Formula; Symmetry; System; measured; Theory; Remark; Result
Fe₅Si; P6̄2m; -; -; PET-OMat-S (machine-learned potential); -; "elastic constant C44 90.29 GPa; VRH Poisson's ratio 0.171; longitudinal wave speed c_L in a polycrystal 5.526 km/s; transverse sound velocity v_t of the polycrystalline aggregate 3.482 km/s; Debye temperature Θ_D from the average sound velocity 518.3 K"
Rb₄F₃Br; Pmmm; -; -; HSE06; -; effective mass of electrons 0.46 m_e
C₃HClTe₃; P2₁/c; -; -; r2SCAN+D3(BJ); -; effective mass of electrons 1.41 m_e
YSc₄Pt₅; P4/mmm; -; -; LDA; doubtful; near-Fermi-level density of states (DOS, window half-width ≈ 0.2 eV) 0.531 states/eV per atom
Sn₄SiC₃; R3m; -; -; PBEsol; -; near-Fermi-level density of states (DOS, window half-width ≈ 0.2 eV) 0.322 states/eV per atom
Ag8SiGe3S12; P1; -; -; r²SCAN; -; cell volume per atom 22.0 Å³ per atom
Ba₃Sr₃Pb₂SbGe₃; C2; +1% isotropic strain within the (010) plane; -; HSE06; -; calculated band-gap energy 0.00 eV
V₄CdO₁₀; Amm2; uniaxially strained by +0.75% along [001]; -; PBEsol; -; calculated band-gap energy 0.00 eV
Zn₅In₂O₈; I4̄m2; -; Zn5In2O8 (R-3m): optical gap = 3.12 eV (film, optical absorption); HSE06; -; calculated band-gap energy 1.77 eV
Sr3Ca3Si10; C2; -; -; HSE12s; -; calculated band-gap energy 0.00 eV
TaPd₆Sb; P4/mmm; -; -; MACE-MPA-0 (machine-learned potential); -; "Hill shear modulus 52.05 GPa; Hill Young's modulus E_H 140.1 GPa; elastic constant C11 231.5 GPa; elastic constant C12 120.7 GPa; elastic constant C13 114.4 GPa; elastic constant C33 207.8 GPa"
Fr₂NaLiSe₂; P4̄m2; -; -; r²SCAN; -; cell volume per atom 32.8 Å³ per atom